At the DD-r2SCAN level, a Mg_Zr-C_O pair in monoclinic ZrO2 (most favourable atomic arrangement for each defect charge) (remark: not checked against measurements) shows a lowest principal value of the elastic dipole tensor for q = +2, EF = E_VBM (positive = expansive) of -2.7 eV, a median eigenvalue of Pij for q = +2 and EF = Ev (positive = lattice expansion) of 0.5 eV and a largest principal value of the elastic dipole tensor in charge state +2 with the Fermi level at the VBM (positive for lattice expansion) of 3.9 eV. At the r2SCAN level, Ga on As's site next to Zn on Ga's site in zinc-blende GaAs (space group F-43m) (in its lowest form at each charge) shows a lowest principal value of the elastic dipole tensor for q = -1, EF = E_VBM (positive = expansive) of -3.9 eV, a median eigenvalue of Pij for q = -1 and EF = Ev (positive = lattice expansion) of 5.7 eV and a largest principal value of the elastic dipole tensor in charge state -1 with the Fermi level at the VBM (positive for lattice expansion) of 5.7 eV. According to r2SCAN, a Cd_Ga-Ca_Ga pair in wurtzite GaN (most favourable atomic arrangement for each defect charge) (remark: not checked against measurements) has a lowest principal value of the elastic dipole tensor for q = -1, EF = E_VBM (positive = expansive) of 20.3 eV, a median eigenvalue of Pij for q = -1 and EF = Ev (positive = lattice expansion) of 24.9 eV and a largest principal value of the elastic dipole tensor in charge state -1 with the Fermi level at the VBM (positive for lattice expansion) of 25.1 eV. According to r2SCAN, B on Si's site next to Sn on Si's site in alpha-quartz SiO2 (space group P3221) (in its lowest form at each charge) (remark: not checked against measurements) has a lowest principal value of the elastic dipole tensor for q = -1, EF = E_VBM (positive = expansive) of -4.3 eV, a median eigenvalue of Pij for q = -1 and EF = Ev (positive = lattice expansion) of -0.5 eV and a largest principal value of the elastic dipole tensor in charge state -1 with the Fermi level at the VBM (positive for lattice expansion) of 4.4 eV. According to DD-r2SCAN, S on C's site next to interstitial H in C (space group Fd-3m) (in its lowest form at each charge) has a lowest principal value of the elastic dipole tensor for q = -1, EF = E_VBM (positive = expansive) of 14.3 eV, a median eigenvalue of Pij for q = -1 and EF = Ev (positive = lattice expansion) of 22.5 eV and a largest principal value of the elastic dipole tensor in charge state -1 with the Fermi level at the VBM (positive for lattice expansion) of 63.7 eV. According to DD-r2SCAN, the Ir_i defect in sapphire (Al2O3) (most favourable atomic arrangement for each defect charge) (remark: the same atoms are lower as another defect; not checked against measurements) has a lowest principal value of the elastic dipole tensor for q = +3, EF = E_VBM (positive = expansive) of 16.6 eV, a median eigenvalue of Pij for q = +3 and EF = Ev (positive = lattice expansion) of 16.6 eV and a largest principal value of the elastic dipole tensor in charge state +3 with the Fermi level at the VBM (positive for lattice expansion) of 63.6 eV. According to r2SCAN, a Te_Si-S_Si pair in diamond cubic Si (space group #227) (most favourable atomic arrangement for each defect charge) has a lowest principal value of the elastic dipole tensor for q = +1, EF = E_VBM (positive = expansive) of 4.4 eV, a median eigenvalue of Pij for q = +1 and EF = Ev (positive = lattice expansion) of 4.4 eV and a largest principal value of the elastic dipole tensor in charge state +1 with the Fermi level at the VBM (positive for lattice expansion) of 13.7 eV. At the DD-r2SCAN level, Be on Ga's site next to Hf on Ga's site in beta-Ga2O3 (space group C2/m) (in its lowest form at each charge) (remark: the supercell may bias an open shell's anisotropy; not checked against measurements) shows a lowest principal value of the elastic dipole tensor for q = +1, EF = E_VBM (positive = expansive) of 0.8 eV, a median eigenvalue of Pij for q = +1 and EF = Ev (positive = lattice expansion) of 1.3 eV and a largest principal value of the elastic dipole tensor in charge state +1 with the Fermi level at the VBM (positive for lattice expansion) of 5.4 eV. At the DD-r2SCAN level, S on Ge's site next to interstitial O in diamond-cubic Ge (space group Fd-3m) (in its lowest form at each charge) shows a P_min (q = 0), lowest principal value of the elastic dipole tensor Pij (P > 0 for expansion) of -1.4 eV, a median of the three elastic dipole tensor eigenvalues for the defect with charge 0 (positive when the crystal tends to expand) of 6.7 eV and a largest principal value of the elastic dipole tensor in charge state 0 (positive for lattice expansion) of 16.5 eV. According to r2SCAN, the Sc_Y defect in cubic Y2O3 (space group #206) (most favourable atomic arrangement for each defect charge) (remark: not checked against measurements) has a P_min (q = 0), lowest principal value of the elastic dipole tensor Pij (P > 0 for expansion) of -8.1 eV, a median of the three elastic dipole tensor eigenvalues for the defect with charge 0 (positive when the crystal tends to expand) of -8.1 eV and a largest principal value of the elastic dipole tensor in charge state 0 (positive for lattice expansion) of -6.0 eV. At the r2SCAN level, a Nb_Sn-N_O pair in tetragonal rutile SnO2 (most favourable atomic arrangement for each defect charge) (remark: not checked against measurements) shows a P_min (q = 0), lowest principal value of the elastic dipole tensor Pij (P > 0 for expansion) of -1.4 eV, a median of the three elastic dipole tensor eigenvalues for the defect with charge 0 (positive when the crystal tends to expand) of -0.3 eV and a largest principal value of the elastic dipole tensor in charge state 0 (positive for lattice expansion) of 2.3 eV. According to HSE06, F on O's site next to F on O's site in Si2N2O (space group Cmc21) (in its lowest form at each charge) (remark: the pair may not be bound; not checked against measurements) has a lowest principal value of the elastic dipole tensor for q = -2, EF = E_VBM (positive = expansive) of -20.9 eV, a median eigenvalue of Pij for q = -2 and EF = Ev (positive = lattice expansion) of -4.4 eV and a largest principal value of the elastic dipole tensor in charge state -2 with the Fermi level at the VBM (positive for lattice expansion) of 0.4 eV. According to DD-r2SCAN, a Zr_Al-B_Al pair in wurtzite AlN (space group #186) (most favourable atomic arrangement for each defect charge) (remark: not checked against measurements) has a lowest principal value of the elastic dipole tensor for q = -1, EF = E_VBM (positive = expansive) of -3.9 eV, a median eigenvalue of Pij for q = -1 and EF = Ev (positive = lattice expansion) of 5.9 eV and a largest principal value of the elastic dipole tensor in charge state -1 with the Fermi level at the VBM (positive for lattice expansion) of 21.0 eV. At the HSE06 level, a Ti_Mg-F_O pair in MgO (space group #225) (most favourable atomic arrangement for each defect charge) (remark: the supercell may bias an open shell's anisotropy; not checked against measurements) shows a P_min (q = 0), lowest principal value of the elastic dipole tensor Pij (P > 0 for expansion) of 4.3 eV, a median of the three elastic dipole tensor eigenvalues for the defect with charge 0 (positive when the crystal tends to expand) of 8.8 eV and a largest principal value of the elastic dipole tensor in charge state 0 (positive for lattice expansion) of 12.7 eV. According to r2SCAN, Nb on Hf's site next to Sn on Hf's site in monoclinic HfO2 (space group P21/c) (in its lowest form at each charge) (remark: not checked against measurements) has a lowest principal value of the elastic dipole tensor for q = +1, EF = E_VBM (positive = expansive) of -7.6 eV, a median eigenvalue of Pij for q = +1 and EF = Ev (positive = lattice expansion) of -4.2 eV and a largest principal value of the elastic dipole tensor in charge state +1 with the Fermi level at the VBM (positive for lattice expansion) of 1.0 eV. At the PBEsol level, the Ni_i defect in bromellite (BeO) (at the lowest point of the migration energy curve) (remark: a rival form or path lies close; not checked against measurements) shows a P_min (q = 0), lowest principal value of the elastic dipole tensor Pij (P > 0 for expansion) of 18.1 eV, a median of the three elastic dipole tensor eigenvalues for the defect with charge 0 (positive when the crystal tends to expand) of 24.3 eV and a largest principal value of the elastic dipole tensor in charge state 0 (positive for lattice expansion) of 26.5 eV. According to HSE06, an Y_Ge-N_O pair in α-quartz GeO2 (space group #152) (most favourable atomic arrangement for each defect charge) (remark: the pair may not be bound; not checked against measurements) has a lowest principal value of the elastic dipole tensor for q = -2, EF = E_VBM (positive = expansive) of -2.5 eV, a median eigenvalue of Pij for q = -2 and EF = Ev (positive = lattice expansion) of 4.9 eV and a largest principal value of the elastic dipole tensor in charge state -2 with the Fermi level at the VBM (positive for lattice expansion) of 7.5 eV. At the r2SCAN level, a W_Hf-C_O pair in HfZrO4 (space group #7) (chemically ordered alloy, most stable configuration at every charge state) (remark: not checked against measurements) shows a P_min (q = 0), lowest principal value of the elastic dipole tensor Pij (P > 0 for expansion) of -3.8 eV, a median of the three elastic dipole tensor eigenvalues for the defect with charge 0 (positive when the crystal tends to expand) of -0.4 eV and a largest principal value of the elastic dipole tensor in charge state 0 (positive for lattice expansion) of 4.2 eV. According to DD-r2SCAN, a Mg_Al-F_O pair in rhombohedral LaAlO3 (space group #167) (most favourable atomic arrangement for each defect charge) (remark: rough, as the host's stress is far from linear; the supercell may bias an open shell's anisotropy; not checked against measurements) has a lowest principal value of the elastic dipole tensor for q = +1, EF = E_VBM (positive = expansive) of 2.6 eV, a median eigenvalue of Pij for q = +1 and EF = Ev (positive = lattice expansion) of 12.5 eV and a largest principal value of the elastic dipole tensor in charge state +1 with the Fermi level at the VBM (positive for lattice expansion) of 13.7 eV. According to HSE06, a Vac_B-Zr_B pair in BN (space group #216) (at the lowest point of the migration energy curve) (remark: not checked against measurements) has a lowest principal value of the elastic dipole tensor for q = -2, EF = E_VBM (positive = expansive) of 15.9 eV, a median eigenvalue of Pij for q = -2 and EF = Ev (positive = lattice expansion) of 47.8 eV and a largest principal value of the elastic dipole tensor in charge state -2 with the Fermi level at the VBM (positive for lattice expansion) of 60.3 eV. At the HSE06 level, the Pt_Zn defect in wurtzite ZnO (most favourable atomic arrangement for each defect charge) (remark: not checked against measurements) shows a lowest principal value of the elastic dipole tensor for q = +1, EF = E_VBM (positive = expansive) of 3.3 eV, a median eigenvalue of Pij for q = +1 and EF = Ev (positive = lattice expansion) of 6.2 eV and a largest principal value of the elastic dipole tensor in charge state +1 with the Fermi level at the VBM (positive for lattice expansion) of 15.5 eV. According to RPBE, a Vac_Ti-Mn_Ti pair in rocksalt TiN (space group #225) (at the lowest point of the migration energy curve) (remark: a rival form or path lies close; not checked against measurements) has an algebraically smallest eigenvalue of Pij, the elastic dipole tensor (positive if the crystal expands) of -7.4 eV, an intermediate eigenvalue of the elastic dipole tensor (positive for lattice expansion) of -3.7 eV and a largest eigenvalue of the defect force-dipole tensor (positive when the defect expands the lattice) of -3.7 eV. At the DD-r2SCAN level, a Vac_As-Zn_Ga pair in CuAu-I ordered InGaAs2 (space group #115) (chemically ordered alloy, most stable configuration at every charge state) (remark: not checked against measurements) shows a lowest principal value of the elastic dipole tensor for q = +2, EF = E_VBM (positive = expansive) of 5.1 eV, a median eigenvalue of Pij for q = +2 and EF = Ev (positive = lattice expansion) of 8.3 eV and a largest principal value of the elastic dipole tensor in charge state +2 with the Fermi level at the VBM (positive for lattice expansion) of 14.2 eV. According to DD-r2SCAN, a Cl_C-C_Si pair in 4H-SiC (most favourable atomic arrangement for each defect charge) (remark: not checked against measurements) has a lowest principal value of the elastic dipole tensor for q = +1, EF = E_VBM (positive = expansive) of -6.3 eV, a median eigenvalue of Pij for q = +1 and EF = Ev (positive = lattice expansion) of -1.2 eV and a largest principal value of the elastic dipole tensor in charge state +1 with the Fermi level at the VBM (positive for lattice expansion) of 14.3 eV. At the r2SCAN level, the Ge_i defect in cubic Sc2O3 (space group #206) (at the lowest point of the migration energy curve) (remark: not checked against measurements) shows a lowest principal value of the elastic dipole tensor for q = +4, EF = E_VBM (positive = expansive) of 13.3 eV, a median eigenvalue of Pij for q = +4 and EF = Ev (positive = lattice expansion) of 13.3 eV and a largest principal value of the elastic dipole tensor in charge state +4 with the Fermi level at the VBM (positive for lattice expansion) of 16.3 eV. According to r2SCAN, Au on Ga's site in zinc-blende GaP (space group F-43m) (in its lowest form at each charge) (remark: not checked against measurements) has a lowest principal value of the elastic dipole tensor for q = -1, EF = E_VBM (positive = expansive) of -2.5 eV, a median eigenvalue of Pij for q = -1 and EF = Ev (positive = lattice expansion) of 3.2 eV and a largest principal value of the elastic dipole tensor in charge state -1 with the Fermi level at the VBM (positive for lattice expansion) of 3.2 eV. According to PBEsol, Sn on Au's site next to a vacancy of Au in Au (space group Fm-3m) (in the lowest form on its migration path) (remark: a rival form or path lies close; this method missed its lab check) has an algebraically smallest eigenvalue of Pij, the elastic dipole tensor (positive if the crystal expands) of -3.6 eV, an intermediate eigenvalue of the elastic dipole tensor (positive for lattice expansion) of -2.9 eV and a largest eigenvalue of the defect force-dipole tensor (positive when the defect expands the lattice) of -2.8 eV. According to HSE06, a H_i-Na_Cu pair in cuprite (Cu2O) (most favourable atomic arrangement for each defect charge) (remark: not checked against measurements) has a lowest principal value of the elastic dipole tensor for q = +1, EF = E_VBM (positive = expansive) of 6.5 eV, a median eigenvalue of Pij for q = +1 and EF = Ev (positive = lattice expansion) of 7.1 eV and a largest principal value of the elastic dipole tensor in charge state +1 with the Fermi level at the VBM (positive for lattice expansion) of 10.1 eV.